First-principles data

YPS4 in I41/acd, (101) facet | r2SCAN meta-GGA | ionization energy 6.25 eV
chalcopyrite NaPN2 in I-42d, (110) surface | r2SCAN meta-GGA | ionization energy 5.40 eV
BaSr2MgSi2O8 in P-3m1, (01-11) facet | r2SCAN meta-GGA | ionization energy 3.85 eV
CoV2Se4 in C2/m, (20-1) facet | r2SCAN meta-GGA | ionization energy 5.37 eV